| compound | symmetry | system | method | remark | result |
|---|---|---|---|---|---|
| bare, unpassivated (10-10) GaN | - | surface N atom (bonded to 3 Ga, and to Mg of the adsorbate; 0.1 Å above the adsorbate-free surface's top heavy atom) beside intact adsorbed MgCp2, at a coverage of 1.01/nm² | HSE06 ΔSCF on r²SCAN+rVV10 geometries | its lab check passed, but had no case like this; partly dissociated, with a bond stretched by over 18% | N 1s binding energy (referenced to the vacuum level of the adsorbate-free surface, calibrated to one measured line) 401.63 eV; ΔBE(N 1s) vs. the substrate peak -0.16 eV |
| pristine Ti(0001) surface | - | reaction CoCp(CO)2 → Co(C5H5)(CO)* + CO* (dissociative adsorption), slab model with a 1.19 nm² lateral cell | RPBE//r²SCAN+rVV10 | not checked against measurements; its electronic state is in doubt; r2SCAN+rVV10's magnetism here may be an artefact | product energy referenced to the separated reactants -4.35 eV; E(product, best site found) − E(separated reactants) -5.00 eV |
| F-terminated Si(100)-(2×1) (one F per dimer atom) | - | C atom (bonded to 3 H and C; one of 2 alike) of intact adsorbed AlMe2(OiPr), at a coverage of 0.85/nm² | r²SCAN on r²SCAN+rVV10 geometries | at best metastable, as a reacted form is lower | net Bader charge of the carbon atom in the ground state 0.01 e; Q_Bader of C (final state, incl. core-hole charge) -1.11 e; adsorbate Bader electron gain in the core-hole state (overstates charge transfer) 0.10 |
| (101) surface of α-cristobalite SiO₂ with 4.9 Q³ silanols/nm² | - | band of the O-H stretch of OH bonded to C and Hf (one mode per cell) at the reacting site after the step O-HfCl3* + glycol → O-HfCl2(OCH2CH2OH)* + HCl (earlier: HfCl4 binds at O-H and loses Cl as HCl), computational cell 1.6 nm² in area | r²SCAN+rVV10 | such values missed their lab check in r2SCAN+rVV10; the product may have lower forms | harmonic vibrational frequency 3769 cm^-1; band position with Morse anharmonic correction 3581 cm^-1; ω_harm (D in place of H) 2745 cm^-1 |
| single Ta adatom on Ru(0001) with both in-plane lattice constants reduced by 3% | - | - | PBEsol | not checked against measurements | adatom migration barrier for hopping in the most favorable direction 0.507 eV |
| added Sr atom in a-AlN | - | q = +2 e, averaged over the simulation cells | r2SCAN | a learned potential made the glass | q_Bader(Sr) at the starting point of migration 1.49 e; total magnetisation at the starting point of the migration path 0.0 μ_B; shortest interatomic distance to Sr in the initial state of migration 2.55 Å; glass strain energy at the initial minimum of the migration path 2.81 eV |
| amorphous 10:1:1 indium-gallium-zinc oxide | - | O atom (neighbours Ga at 1.84 Å (which has 4 O), Zn at 1.87 Å (4 O), In at 2.12 Å (5 O); 3.91 Å from the defect) at an O vacancy holding one H (charge -1; as H on metal; the missing O was bonded to 2 In and 1 Ga; nearest metals In at 1.6 Å, In at 2.1 Å, Ga at 2.4 Å, Zn at 3.6 Å and In at 3.9 Å) | r²SCAN ΔSCF | not checked against measurements; a learned potential made the glass; it may ionize in a larger cell; metals trap two of the electrons, and in HSE06 such forms are almost never as stable as charge +1; without the cell's charged background, about 0.2 eV higher per unit of positive charge | O 1s chemical shift in binding energy, referenced to the average of all O sites in the defect-free film 0.05 eV |
| Si0.5Ge0.5(100)-(2×1), with one H on each dimer atom | - | band of the skeletal bend at N bonded to two C and Hf (mixed with the skeletal bend at Hf bonded to three N and Si; 3 modes per cell) at the reacting site after the step Si-H* + Hf(NEtMe)4 → Si-Hf(NEtMe)3* + HNEtMe, 1.2 nm² cell | PBEsol | not checked against measurements; one random arrangement of the alloy; the product may have lower forms | per-cell infrared absorption intensity for light polarized normal to the surface 10 km/mol |
| (Ba,Ta)-codoped ZrO₂ in the non-polar Pbcn phase, with Ba on 6.25% and Ta on 12.5% of cation sites | - | stress-free, Zr₂₆Ta₄Ba₂O₆₄ SQS supercell, one configuration | r²SCAN+rVV10 | - | effective coordination of Ta atoms 5.6; average first-shell bond length of Ta 1.988 Å; effective coordination of Zr atoms 5.8; average first-shell bond length of Zr 2.103 Å; effective coordination of Ba atoms 7.3; average first-shell bond length of Ba 2.580 Å |
| hydroxylated cubic bixbyite In₂O₃(111) at a bridging OH coverage of 3.4 per nm² | - | band of the symmetric Mo-O stretch of O bonded to In and Mo (one mode per cell) at the reacting site after the step O-H* + MoO2Cl2 → O-MoO2Cl* + HCl, computational cell 1.8 nm² in area | rev-vdW-DF2 | such values missed their lab check in r2SCAN+rVV10; the product may have lower forms | harmonic vibrational frequency 934 cm^-1 |
| WO₃ glass | - | reaction W-O + H2O → W-OH + H-O of one molecule with one W-O bond, for cleavage of one 1.76 Å bond selected for a low transition-state energy, where the attacked W has 5 O neighbors and the departing O has 2 W neighbors, with an W–O–W angle of 126° | PBE0-D3(BJ) on r²SCAN+rVV10 geometries | barely checked against measurements; a learned potential made the glass; other bonds change too; its cells are open ones, with large voids; probably about 0.2 eV too low, to judge by coupled cluster on molecules; the search is unsure in glasses with a metal | E(TS) − E(free molecule) − E(empty glass) -0.06 eV; activation energy relative to the molecule's lowest-energy state next to the bond 0.37 eV |
| alpha-aluminum(III) oxide | #167 | Hᵢ–Zn(Al) complex, charge +1, spin 1/2, about C1 symmetry, nucleus: O with 3 Al at 1.89 to 1.98 Å, with the most spin | HSE06 | - | smallest-magnitude principal value of the ¹⁷O hyperfine tensor 62.3 MHz; ¹⁷O A-tensor eigenvalue of intermediate magnitude 62.4 MHz; ¹⁷O principal hyperfine coupling constant (largest in magnitude) -276 MHz; A_iso^core(¹⁷O) 95.1 MHz |